First-principles data

α-cristobalite SiO₂(101) surface with 4.9 single silanol groups per nm², band of the B-O stretch of O bonded to B and Si (one mode per cell) at the reacting site after the step O-H* + BCl3 → O-BCl2* + HCl, 1.6 nm² cell / rev-vdW-DF2 (remark: not checked against measurements; the product may have lower forms) / infrared intensity (per cell, field normal to the surface) 380 km/mol